Calculated properties

r2SCAN predicts that Ta on Zr's site in amorphous Cu50Zr50 (mean over sites) (remark: not checked against measurements; a learned potential made the glass; only 1 site gave a value; sites were chosen for an easy hop of the host's atom) has a binding energy with an adjacent zirconium vacancy, positive when binding is favorable of -0.35 eV and a hopping barrier to a neighbouring vacant Zr site of 0.68 eV.